| Formula | Space group | Theory | Remark | Result |
|---|---|---|---|---|
| cubic Ag2Pb | Fm-3m | PET-OMat-S (machine-learned potential) | - | lowest optical phonon at the zone centre (negative if imaginary) 74.07 cm⁻¹ |
| trigonal AsGa3N4 | P3m1 | DFT (PBEsol) | without LO-TO splitting | top optical phonon 611 cm-1 |